Within SevenNet-l3i5 (machine-learned potential), ordered CuGa0.5Al0.5O2 in P-3m1 (remark: without LO-TO splitting) is found to have a highest-frequency Γ mode without LO–TO splitting of 760 cm⁻¹.

Bi2O2Se in I4/mmm ((110) in-plane biaxial strain of +3.6%) was studied in GW (G0W0@PBE), where its calculated band gap Eg equals 0.9 eV.

AuAg9InSn in P4mm (+1% uniaxial strain along [001]) was studied in PBE, where its mean density of states in a window of roughly ±0.4 eV centred on EF equals 0.297 states/eV per atom, its strain-induced change in total energy equals 0.447 meV/atom and its uniaxial stress (tension positive) equals 0.398 GPa.

Within PBE0, Hg3S2Se in P3m1 (at p = 3 GPa) is found to have a calculated direct band gap of 0.506 eV.

Ag2CuAl9 in P4/mmm was studied in EAM (force field), where its bulk modulus B equals 99 GPa.

Pb2SnTiO6 in P4mm was studied in PBE, where its volume equals 14 Å3/atom.

LaYAl2O6 in I-42m was studied in PBEsol, where its length of lattice vector a equals 5.262 Å, its unit-cell edge length c equals 7.546 Å, its density equals 6.005 g/cc, its average distance from each atom to its closest neighbor equals 1.995 Å, its smallest first-neighbour distance of lanthanum equals 2.473 Å and its longest La–neighbour distance in the first coordination sphere equals 2.868 Å.

ZrSi2O6 in C222 (ε = +2% along [100], all other strain components zero) was studied in HSE06@PBE, where its calculated band gap Eg equals 6.7 eV.